DFT results

GaFeMn2 [Imm2]
functional: r²SCAN
volume: 13.0 Å³/atom